formula & symmetry & theory & net spin moment [μB per atom] \\
\hline
SrMn$_{3}$O$_{4}$ & Pm$\bar{3}$n & r²SCAN+U & 0.00 \\